Calculations on an ordered monolayer of the thiol C7H8S (R-SH → RS* + H*, R = benzyl, H* on a surface anion) on unmodified ZrO₂(1̄11) in the monoclinic phase (grafting density 4.51 molecules/nm², 2 per simulation cell) with optB88-vdW on rev-vdW-DF2 geometries (remark: not checked against measurements; protons moved, so the layer isn't quite the equation's product) yield an average reaction energy per adsorbate (uncoated surface and gas as reference, negative = favourable) of -1.69 eV.
Calculations on N on Se's site next to N on Se's site in 2H-WSe2 (P63/mmc) (2H polytype, at the measured lattice, charge 0, Cs symmetry, atom: the other of the defect's two N, with 3 W as neighbours) with DFT-r2SCAN yield a largest principal self-force constant with all other atoms frozen of 17.9 eV/Å², an on-site IFC (intermediate axis, other atoms fixed) of 16.7 eV/Å² and an on-site force constant along the softest direction (all other atoms fixed) of 14.7 eV/Å².
Calculations on the aqueous cleavage of the Si-Si bond of SiH(OSiH3)2-SiH3 (a cluster model of silicon's native oxide) by HF with H3O⁺ (3 further explicit waters, etchant at 1 mol/L, its parts already together, associative path) with ωB97M-V/SMD//B3LYP-D4 (remark: this method missed its lab check) yield an electronic energy of the entrance-channel complex relative to the separated-reactant asymptote of -30.1 kJ/mol, an electronic energy ΔE of transition state 1 (2 hydrogen transfers and Si–F bond formation) referenced to the free reactants of -6.8 kJ/mol, an adduct-intermediate electronic energy measured from the reactants at infinite separation of -11.6 kJ/mol, a ZPE-uncorrected electronic energy of TS2 relative to separated reactants, Si-Si breaking plus H transfer of 44.1 kJ/mol and a ΔE_elec of the product complex vs. separated reactants of -165.4 kJ/mol.
With B3LYP-D4/C-PCM, we obtain for the first transition state in the wet etching of WO₃ by F⁻(aq), modeled as W-O bond breaking in the WO₂(OH)-OWO₂OH cluster (3 further explicit waters, etchant at 1 mol/L, a path on which the metal first binds the new group; at this point: W-F forms) a length of the W–O bond to the leaving group of 1.844 angstrom, an imaginary-mode frequency ν_i (magnitude) of 106 1/cm, a length of the partially formed W-F bond of 2.900 angstrom and a bond angle between the attacking and departing groups of 79 deg.
With rev-vdW-DF2, we obtain for a bilayer of ZrSSe (Se-Zr-S from the bottom) on ZrSSe (S-Zr-Se from the bottom) sliding from AbC AbC to AbC BcA stacking (stacking sequence read from the bottom up, capital letters denote anions) (remark: not checked against measurements; sensitive to the choice of valence shells) an E_b (AbC AbC) of 20.69 meV/Å², a barrier for layer sliding away from the AbC AbC registry of 38.60 meV per unit cell, an area-normalized sliding barrier from AbC AbC stacking of 3.233 meV/Å², a sliding barrier relative to AbC BcA stacking of 2.74 meV per unit cell and a max. interlayer shear stress τ_max leaving AbC AbC stacking order of 587 MPa.
Calculations on the reaction RhCl(CO)2* → RhCl(CO)* + CO* on Rh(211) precovered with 5.6 Al per nm² (1.07 nm² cell) with harmonic transition-state theory on RPBE//rev-vdW-DF2 (remark: a ligand is bound by another atom than usual; an adsorbed state may be short-lived; it may split as it lands; may be too fast, as any rise to the separated fragments isn't counted) yield a log10 k_f(200 °C) in s⁻¹ of 12.3, a log10 k_f(300 °C) in s⁻¹ of 12.4 and a log10 k_f(400 °C) in s⁻¹ of 12.4.
Calculations on the etch step (*O)SiF3 + COF2(g) → *OCOF + SiF4(g) (COF2 breaking the last Si-O back bond; once the site has reacted with 2 HF) on amorphous SiO2 with 4.1 F per nm² (at the Si that starts bonded to F at 1.56, F at 1.57, F at 1.57 and O at 1.60 Å, whose 1.60 Å bond breaks, 1.45 nm² cell) with HSE06-D3(BJ)//r²SCAN+rVV10 with a CCSD(T) cluster correction (remark: r2SCAN+rVV10 missed its lab check on barriers; one patch of a glass that a learned potential made; one site of one small amorphous model; the surface is metastable, as it has a lower form) yield an activation energy from the adsorbed state of 2.68 eV, an E(TS) − E(separated reactants) of 2.36 eV and a transition-state energy relative to the adsorbed products of 2.56 eV.
With PBEsol in Quantum ESPRESSO on r²SCAN+rVV10 geometries, we obtain for a metal–ferroelectric–metal stack (P4mm BaTiO₃ (001) film, NiAl (001) electrodes with Ni termination, short-circuited) (17 cation layers, TiO₂-terminated, CsCl-type NiAl strained to match the film, abrupt interfaces, single domain) (remark: not checked against measurements; carriers spilled into the film in r2SCAN+rVV10, so barriers and fields reflect a pinned band edge, not the interface) an out-of-plane electric field in the film (negative when opposite to the polarization) of -1.0 MV/cm.
Calculations on Au in an interstitial position in divanadium nitride (V₂N) (P3̄1m) with DFT-r2SCAN (remark: not checked against measurements) yield an E_sol(Au) vs. bulk Au of 6.11 eV.
With PBEsol ΔSCF on HSE06 geometries, we obtain for a Ga atom (bonded to 3 O at 1.84 to 1.97 Å; 1.5 Å from the defect's centre; 3.8 Å into the amorphous InGaZn4O7 from the interface) at an O vacancy (charge 0; 2.7 Å into the amorphous InGaZn4O7 from the interface) in a stack of non-crystalline HfO₂ layer over a non-crystalline InGaZn₄O₇ underlayer (remark: atoms' shifts narrowly missed their lab check; one small model of the interface) a Ga 2p BE shift (reference: mean peak position inside the amorphous InGaZn₄O₇, defect absent) of -0.32 eV, a Ga 2p binding energy shift due to initial-state effects, relative to the line averaged over the interior of the amorphous InGaZn₄O₇ before the defect is introduced of 0.39 eV and a final-state contribution to the Ga 2p core-level shift relative to the mean line inside defect-free amorphous InGaZn₄O₇ of -0.71 eV.
Calculations on a Ga atom (bonded to 4 O; 2.77 Å from the defect) at an O vacancy holding two H (charge +2; as one H on metal and a hydroxyl; the missing O was bonded to 2 Ga and 1 Zn; nearest metals Ga at 1.8 Å, Zn at 1.9 Å, Ga at 2.8 Å, Ga at 3.2 Å and In at 3.5 Å) in amorphous phase of In-Ga-Zn-O with 10:1:1 cation stoichiometry with DFT-r2SCAN (remark: such values missed their lab check; a learned potential made the glass; the sign means little, as η is near 1) yield a ⁷¹Ga quadrupole coupling C_Q (eQV_zz/h) of -17.7 MHz and a quadrupolar asymmetry parameter η_Q of 0.98.
With HSE06 ΔSCF on r²SCAN+rVV10 geometries, we obtain for an S atom (bonded to H and C, and to Zn of the surface) of intact adsorbed EtSH on bare zinc-blende ZnS(110) (at a coverage of 0.82/nm²) (remark: not checked against measurements) a ΔBE(S 2p3/2) vs. S bonded to H and C in EtSH(g) of -0.02 eV.
Calculations on the aqueous conversion of [Mn(H3SiO4)(OH)(H2O)4] (octahedral, sextet, ligand bound by 1 O, protonated at O ×3) to [Mn(H3SiO4)(OH)(H2O)3] (trigonal bipyramidal, sextet, ligand bound by 1 O, protonated at O ×3) (balanced by liquid water; ligand, in any protonation state: silicate) with ωB97M-V/SMD//B3LYP-D4 with no outer waters (remark: not checked against measurements) yield a change in standard Gibbs free energy at 25 °C of 1.0 kJ/mol.
Calculations on Li-Al co-doped h-BN-like ZnO (8.33% Li, 8.33% Al of cation sites), constrained to be planar (cell and ions relaxed to zero stress, single Zn₄₀Li₄Al₄O₄₈ SQS cell) with HSE06 on r²SCAN+rVV10 geometries (remark: this method missed its lab check) yield a computed electronic band gap (counting any defect levels) of 2.7 eV.
Calculations on C on B's site next to interstitial H in BN (F-43m) (charge -1, spin 1/2, about Cs symmetry, nucleus: B with 4 N at 1.49 to 1.59 Å, 2.38 Å from the atom with the most spin) with DFT-HSE06 (remark: this charge is never the stable one) yield a nuclear quadrupole coupling constant of ¹¹B of -0.95 MHz, an electric field gradient asymmetry parameter of 0.17, a ∫(ρ↑ − ρ↓) dV over the atom's Voronoi cell of 0.004 electrons, a spin-up minus spin-down s occupation in the atom's PAW sphere of 0.001 electrons and a p-orbital spin population in the atom's PAW sphere of -0.005 electrons.
Calculations on the reaction GeH3SiH3(g) + H* → GeH3* + SiH4(g) (exchange with a surface group; the molecule's Ge atom gives one of its own H atoms to the leaving group, and takes the surface's) at a surface Si atom on H-covered Si(001)-2×1 (2.36 nm² cell) with transition-state theory on HSE06-D3(BJ)//r²SCAN+rVV10 (remark: not checked against measurements) yield a decadic logarithm of the unimolecular rate constant (s⁻¹) for reaction of the adsorbed complex at 800 °C of 5.5 and a decadic logarithm of the unimolecular rate constant (s⁻¹) for reaction of the adsorbed complex at 1000 °C of 6.7.
Calculations on a surface Hf atom (bonded to 7 O and H; 2.0 Å below the adsorbate-free surface's top heavy atom) beside intact adsorbed SiH3(NEt2) on hydroxylated (1̄11) face of monoclinic-phase HfO₂ bearing 2.3 terminal and 2.3 bridging OH groups per square nanometer (at a coverage of 0.76/nm²) with r²SCAN on r²SCAN+rVV10 geometries yield a Hf Bader charge (ground state) of 2.61 e and a Bader charge of Hf with the core hole (hole charge included) of 2.72 e.
Calculations on gaseous AlCl2(hfac) (name: dichloro(hexafluoroacetylacetonato)aluminium) with G0W0@ωB97X-D3(BJ)//ωB97X-D3(BJ) (remark: not checked against measurements) yield an electron binding energy of occupied level 8, numbered downward from the highest with degenerate levels taken together of 14.6 eV, an electron binding energy of occupied level 9, numbered downward from the highest with degenerate levels taken together of 15.8 eV, an electron binding energy of occupied level 10, numbered downward from the highest with degenerate levels taken together of 16.0 eV, an electron binding energy of occupied level 11, numbered downward from the highest with degenerate levels taken together of 16.1 eV, an electron binding energy of occupied level 12, numbered downward from the highest with degenerate levels taken together of 16.4 eV and an electron binding energy of occupied level 13, numbered downward from the highest with degenerate levels taken together of 16.8 eV.
With r²SCAN+rVV10, we obtain for the etch step *GeF2 + *O + HF(g) + H2O(g) → *GeF2-F + *O-H + H2O(g) (HF splitting its H-F bond over GeF2 and O, with H2O as the proton's relay) on rutile GeO₂(110) fluorinated to 5.6 terminal F and 5.6 bridging F per nm² (r(Ge–O) 1.84, 1.84, 1.86 and 1.86 Å, r(Ge–F) 1.92 and 1.92 Å in the initial state, 1.07 nm² cell) (remark: not checked against measurements; other bonds change too; sensitive to the slab's thickness) a reaction energy from separated reactants to separated products of 1.29 eV.
With HSE06 on r²SCAN+rVV10 geometries, we obtain for Sc/W co-substituted Hf₀.₅Zr₀.₅O₂ (monoclinic, P21/c) with cation fractions of 6.25% and 3.12%, respectively (cell and ions relaxed to zero stress, single Zr₁₅Hf₁₄Sc₂WO₆₄ SQS cell) (remark: not checked against measurements) an E_HOMO − E_HOMO(polar Pca2_1 phase), anion-aligned of 0.02 eV and a conduction band minimum relative to that of the polar Pca21 phase (aligned at the anions) of -0.12 eV.
Calculations on a Zn atom (with a share of the trapped electrons; neighbours O at 1.99, 2.02 and 2.26 Å; nearest metal Ga at 2.41 Å; 2.09 Å from the defect) at an O vacancy (charge 0; the missing O was bonded to 2 Ga and 2 Zn; nearest metals Zn at 2.1 Å, Ga at 2.2 Å, Ga at 2.2 Å, Zn at 2.3 Å and Ga at 3.5 Å) in amorphous Ga-Zn-O with Ga:Zn = 2:1 with LAK on r²SCAN geometries (remark: such values missed their lab check; a learned potential made the glass) yield a ⁶⁷Zn quadrupole coupling C_Q (eQV_zz/h) of 23.3 MHz and a quadrupolar asymmetry parameter η_Q of 0.30.
With r²SCAN on HSE06 geometries, we obtain for the Ti-vacancy pair (Ti_Hf–V_Si) in hafnium orthosilicate (HfSiO₄) (I4₁/amd) (charge -3, spin 1/2, about Cs symmetry, nucleus: O with 2 Hf at 2.05 to 2.12 Å and 1 O at 2.21 Å, with the most spin) (remark: in a test radical the isotropic part was over 25% off the all-electron value) an isotropic hyperfine parameter a for ¹⁷O of -116 MHz and an electron–nuclear dipolar coupling constant T for ¹⁷O (A∥ = A_iso + 2T) of -128 MHz.
Calculations on an N atom (in C8H26HfN4; bonded to 2 C and Hf; one of 2 alike) of reacted Hf(NMe2)4 (turned into C8H26HfN4 (with H2 from the slab, on O)) on amorphous Ta2O5 with 4.7 OH per nm² (coverage 0.79 per nm²) with r²SCAN ΔSCF on r²SCAN+rVV10 geometries (remark: its lab check passed, but had no case like this; one small patch, and a learned potential made the glass; the surface is metastable, as it has a lower form; other products may be lower) yield an E_B(N 1s) (adsorbate-free surface E_vac = 0, calibrated to one experimental line) of 402.73 eV.
Calculations on Br at the O position in LiNbO3-type lithium metatantalate with DFT-HSE06 yield a nearest-neighbour Br–O distance, charge state +5 of 1.84 angstrom, an off-center displacement of Br (charge state +5) of 1.75 angstrom, a nearest-neighbour Br–O distance, charge state +3 of 1.80 angstrom, an off-center displacement of Br (charge state +3) of 0.78 angstrom, a nearest-neighbour Br–Li distance, charge state +1 of 2.25 angstrom and an off-center displacement of Br (charge state +1) of 0.46 angstrom.
With harmonic transition-state theory on r²SCAN+rVV10//rev-vdW-DF2, we obtain for the reaction MoO2Cl2* → MoOCl2* + O* on Si-terminated Mo3Si(110) precovered with 7.4 Cl per nm² (1.35 nm² cell) (remark: the same calculation in rev-vdW-DF2 missed its lab check on clean surfaces' barriers; the layer rearranges into a higher form than its reference, and a lower one may exist; may be too fast, as any rise to the separated fragments isn't counted) a log10 k_f(200 °C) in s⁻¹ of 9.2, a log10 k_f(300 °C) in s⁻¹ of 9.9 and a log10 k_f(400 °C) in s⁻¹ of 10.4.
With HISS, we obtain for N substituting for C close to the interface of SiO₂ with the polar 4H-SiC surfaces (in 4H-SiC at a depth of 3.9 Å from its Si-face (0001) interface with SiO₂ (no. 1), 4 Si in the site's first shell) (remark: one site in one model; shallow levels aren't counted) a favoured charge state with the Fermi energy at the 4H-SiC VBM of 1 e and a thermodynamically stable charge state with the Fermi level at the 4H-SiC CBM of -1 e.
Calculations on Cl atom adsorption on the (111) surface of cobalt metal (Co) (Fm3̄m) (Cl* on the step hcp site, Cl–Co bonds: 1 to the step edge and 2 to the terrace, one adsorbate per 7.3 Å step length, non-reconstructed (332) vicinal slab, 11.3 Å terraces, close-packed B-step with a triangular microfacet) with DFT-PBEsol yield a Cl magnetic moment of 0.1 Bohr magnetons.
Calculations on Zr(NEtMe)4 adsorbed on fluorinated bixbyite In2O3(111), with 3.4 bridging F per nm² (coverage 0.56 per nm², intact) with HSE06-D3//r²SCAN+rVV10 (remark: not checked against measurements; a bond of the surface opens) yield an electronic adsorption energy ΔE_ads, exothermic negative of -2.92 eV.
With DFT-r2SCAN, we obtain for the (101̄1) facet of titanium (Ti) (P6₃/mmc) (bulk cleaved between atomic layers separated by 1.86 Å, 15.6 Å slab, 1×1 in-plane cell, outermost Ti after relaxation) (remark: in r2SCAN the structure is unstable, or nearly so, even before it's strained; r2SCAN probably overstates the clean faces' magnetism) a vertical shift from the bulk lattice site (positive towards the vacuum) of -0.10 angstrom, a lateral atomic relaxation from the bulk-truncated position of 0.12 angstrom, a minimum Ti-Ti distance of 2.789 angstrom and a magnetic moment on the atom of 0.94 Bohr magnetons.
Calculations on an O vacancy with 2 neighboring O replaced by 2 N, near the a-SiO₂/a-InGaZnO₄ interface (within non-crystalline SiO₂, 1.6 Å from interface no. 1) with DFT-HSE06 (remark: one site in one model; a lower electronic state wasn't relaxed; includes a wider rearrangement of the stack; an unsure charge correction; not checked against measurements) yield an energy of the passivating reaction with atom exchange against N₂ and O₂ molecules (negative when exothermic), Fermi level mid-gap in amorphous InGaZnO₄ of 8.26 eV.
With PBE0-D3(BJ) on r²SCAN+rVV10 geometries, we obtain for the reaction Ti-O + HCl → Ti-Cl + H-O of one molecule with one Ti-O bond in amorphous SrTiO3 (lowest found in a search over such bonds) (remark: the same calculation in r2SCAN+rVV10 missed its lab check on reaction energies; a learned potential made the glass; the search is unsure in glasses with a metal; the attacked bond doesn't fully break; includes a lasting rearrangement of the glass) a ΔE_r with respect to the isolated gas molecule and the empty glass host (exothermic if < 0) of -1.62 eV.
With LAK on r²SCAN geometries, we obtain for an O atom (bonded to 3 In at 2.04 to 2.30 Å) in amorphous In-Ga oxide (In:Ga = 1:2) (defect-free, quenched sample 6) (remark: such values missed their lab check; a learned potential made the glass) a NQCC C_Q for ¹⁷O of 5.35 MHz.